DFT results

gaseous BMe2(NH3), name: amminedimethylboron | r²SCAN-D4//ωB97X-D3(BJ) (remark: not checked against measurements; the ion is at best metastable) | vertical electron detachment energy of the weakly bound anionic fragment complex: 0.38 eV